Computed values

At the MACE-MPA-0+D3(BJ) (machine-learned potential) level, ZrSnS4 (P2/m) shows an average volume per atom of 22.4 Å^3/atom.
According to PBEsol, Mg4CdO5 (Immm) has an average volume per atom of 10.2 Å^3/atom.
At the MACE-MPA-0 (machine-learned potential) level, Co4HfZrSiGe3 (Amm2) shows an average volume per atom of 14.3 Å^3/atom.
According to LDA, In3GaAlP4As (Cm) has an average volume per atom of 23.2 Å^3/atom.